First-principles data

[HSE06 on r2SCAN geometries] amorphous In-Ga-Zn oxide (In:Ga:Zn = 2:1:1), O atom (bonded to 3 Ga; 2.87 Å from the defect) at interstitial H (charge -1; as a hydroxyl; nearest metals Ga at 2.4 Å, Zn at 2.6 Å, Ga at 2.6 Å, Ga at 2.6 Å and In at 2.9 Å) (remark: such values missed their lab check; a learned potential made the glass; the structure isn't a minimum in HSE06; metals trap two of the electrons, and in HSE06 such forms are almost never as stable as charge +1; includes a lasting rearrangement of the glass): quadrupole coupling C_Q of ¹⁷O = 5.01 MHz
[r2SCAN-D4/SMD//B3LYP-D4] the aqueous cleavage of the Si-O bond of Si(OH)3-OSiH3 (a cluster model of SiO2) by HF, 2 further explicit waters, etchant at 1 mol/L, associative path (remark: this method missed its lab check; the change with temperature is unreliable): log10 of the Eyring rate per bond in s⁻¹ (80 °C, 1 mol/L of etchant) = 3.5
[optB88-vdW//rev-vdW-DF2] Mo2N(001) slab (β phase, Mo/N termination) with Mo(HI)(NH)I adsorbed (remark: the same calculation in rev-vdW-DF2 missed its lab check; the program warned about an electronic state; some starts fell apart, so it may be short-lived): formation energy (against Mo(s), HI(g), NH3(g) and H2(g)) = -2.54 eV
[ωB97M-V/SMD//B3LYP-D4] second intermediate in the aqueous cleavage of the Sn-O bond of Sn(OH)3-OSn(OH)3 (a cluster model of SnO2) by HF2⁻ with NH4⁺, 3 further explicit waters, etchant at 1 mol/L, its parts already together, a path on which the metal first binds the new group; at this point: with the bond whole and a new group other than water on the metal: Sn-O Wiberg bond order (bond to the leaving group) = 0.41, intrinsic atomic orbital charge on the central Sn = 2.01 e, intrinsic atomic orbital charge on the leaving O = -0.86 e
[ωB97M-V//ωB97X-D3(BJ)] the gas-phase dissociative ionization e⁻ + Sn(OH)(dmap) → Sn(dmap) + OH⁺ + 2 e⁻, dmap: 1-dimethylamino-2-propoxo (remark: not checked against measurements): thermochemical threshold energy at 0 K = 17.14 eV
[transition-state theory on optB88-vdW//r2SCAN+rVV10 (no better than guessing on published processes)] clean W(110) vs. a-Si3N4 bearing 4.3 NH2/nm² and 4.3 NH/nm², initial uptake of bis(cyclopentadienyl)dimethylhafnium after the inhibitor (dimethylamino)trimethylsilane (100 Pa; a full layer wherever it stays), precursor supplied at 10 Pa (remark: r2SCAN+rVV10 missed its lab check on sticking probabilities; first steps on ideal surfaces, not a film's selectivity; one patch of a glass that a learned potential made; the slab has a lower form; this approach missed its lab check on selectivity; uptake on W(110) is rough): log10 of the uptake rate on W(110) over that on Si3N4 (150 °C) = -12.1
[r2SCAN+rVV10] initially bare NiAl(110), after adsorbing 8.7 O per nm², 0.92 nm² cell (remark: a rebuilt layer, which a real surface needn't reach; from a provisional projection; r2SCAN+rVV10's magnetism here may be an artefact): mean ICOHP of the intact back bonds to Ni before the modification (lifted surface Al bonded to 3 O of the added atoms) = -1.63 eV, mean ICOHP of the intact back bonds to Ni after the modification (lifted surface Al bonded to 3 O of the added atoms) = -1.09 eV
[transition-state theory with Eckart tunneling on PW6B95-D3(BJ)//ωB97X-D3(BJ)] gas-phase silylation Ni(acac)2 + Si2H6 → Ni(SiH3)(acac) + SiH3OC(CH3)(CHC(CH3)(O)), acac: acetylacetonate (remark: not checked against measurements; a ground state's spin is unsure): log10 of the rate constant in cm³ molecule⁻¹ s⁻¹ (100 °C, high-pressure limit) = -27.7, log10 of the rate constant in cm³ molecule⁻¹ s⁻¹ (200 °C, high-pressure limit) = -25.2, log10 of the rate constant in cm³ molecule⁻¹ s⁻¹ (300 °C, high-pressure limit) = -23.5, log10 of the rate constant in cm³ molecule⁻¹ s⁻¹ (400 °C, high-pressure limit) = -22.3
[HSE] β-Ga2O3 (C2/m), C on O's site, on the O site with 3 Ga neighbours at a mean 1.87 Å, net spin 1 μB at charge +1 and 0 μB at charge 0 (remark: one charge is never the lowest (negative U); the host also self-traps holes; such barriers missed their lab check, and real ones can be far lower): Marcus capture barrier (hole capture at charge 0) = 0.05 eV
[scalar-relativistic r2SCAN] an isolated pair of neutral Br and Kr atoms, lowest electronic state found: highest occupied orbital energy (2.2 Å apart) = -5.44 eV, highest occupied orbital energy (2.4 Å apart) = -6.52 eV, highest occupied orbital energy (2.6 Å apart) = -7.19 eV, highest occupied orbital energy (2.8 Å apart) = -7.31 eV, highest occupied orbital energy (3 Å apart) = -7.43 eV
[r²SCAN] Sc-substituted polar orthorhombic ZrO2 with Sc on 6.25% of cation sites and 1.56% of the O sites vacant to compensate it, (111) film, in-plane biaxial strain +3%, a single quasi-random Zr30Sc2O63 configuration, best (lowest) unconstrained path found for reversing P in 32 f.u. (remark: not checked against measurements; the polar phase is strongly distorted; its saddle is one of uniform reversal): switching barrier = 12.5 meV per formula unit
[r2SCAN on r2SCAN+rVV10 geometries] bare (110)-oriented tungsten surface, surface W atom (bonded to H and 10 W, and to C of the adsorbate; level with the adsorbate-free surface's top heavy atom) beside reacted SiH(NMe2)3 (split into C6H18N3Si (on W) and H (on W)), adsorption density 0.88 nm⁻² (remark: other products may be lower): Bader charge of W (ground state) = 0.23 e, Bader charge of W (with the core hole, counting its charge) = -0.34 e